Within harmonic transition-state theory on r²SCAN+rVV10//rev-vdW-DF2, the loss of one H atom from adsorbed SiH₃CH₃ to the Ni/Si-terminated NiSi(111) surface, leaving SiH₂CH₃* and H* (remark: the same calculation in rev-vdW-DF2 missed its lab check on barriers) is found to have a log10 k_f(200 °C) in s⁻¹ of 10.5, a log10 k_f(300 °C) in s⁻¹ of 10.7, a log10 k_f(400 °C) in s⁻¹ of 10.9, a log10 of the reverse rate constant in s⁻¹ at 300 °C, per site at unit coverages of -0.3 and a log10 of the reaction probability per gas-surface collision at 300 °C of -0.7.
the gas-phase dissociative electron attachment e⁻ + BuPO3H2 → CH3CH2CH2CH2PO2OH⁻ + H (parent molecule: butylphosphonic acid) was studied in r²SCAN-D4//ωB97X-D3(BJ) (remark: not checked against measurements), where its 0 K thermochemical limit for the reaction equals 0.78 eV.